Calculated properties

When a C atom (in C7H6O; bonded to H, O and C, and to O of the surface) of reacted benzaldehyde (inserted into a surface Si-O bond) on non-crystalline SiO2 carrying 4.1 OH per nm² of surface (adsorbed at an areal density of 0.69/nm²) is calculated with PBEsol ΔSCF on r²SCAN+rVV10 geometries (remark: not checked against measurements; one small patch, and a learned potential made the glass; the surface is metastable, as it has a lower form; other products may be lower), the core-level C 1s binding-energy shift (relative to C bonded to H, O and C in gaseous benzaldehyde) is 0.96 eV.
When a C atom (bonded to 3 H and C) of intact adsorbed EtSH on Ru(0001) (clean surface) (adsorbed at an areal density of 0.99/nm²) is calculated with RPBE ΔSCF on r²SCAN+rVV10 geometries (remark: not checked against measurements; at best metastable, as a reacted form is lower), the core-level C 1s binding-energy shift (relative to C bonded to 3 H and C in gaseous EtSH, after adding the adsorbate-free surface's work function) is -0.81 eV.
When a C atom (in C10H9ClHf; bonded to 2 C and Hf, and to 2 Mo of the surface) of reacted HfCp2Cl2 (split into C10H9ClHf (on Mo), H (on Mo) and Cl (on Mo)) on bare Mo(110) (coverage 0.89 per nm²) is calculated with PBEsol ΔSCF on r²SCAN+rVV10 geometries (remark: not checked against measurements; other products may be lower), the core-level C 1s binding-energy shift (relative to C bonded to H, 2 C and Hf in gaseous HfCp2Cl2, after adding the adsorbate-free surface's work function) is -1.38 eV.
We ran HSE06 ΔSCF on r²SCAN+rVV10 geometries on a C atom (bonded to O and 2 C, and to O of the surface) of intact adsorbed acetone on hydroxylated monoclinic HfO2(-111), with 2.3 terminal OH and 2.3 bridging OH per nm² (coverage 0.76 per nm²) (remark: not checked against measurements; a bond of the surface opens) and found that its core-level C 1s binding-energy shift (relative to C bonded to O and 2 C in gaseous acetone) is -0.48 eV.